DFT results

Crystal, Space group, Functional, Remark, Maximum zone-center phonon frequency (no LO-TO splitting) [cm^-1]
Ga4AlN5, R3m, SevenNet-0+D3(BJ) (machine-learned potential), without LO-TO splitting, 739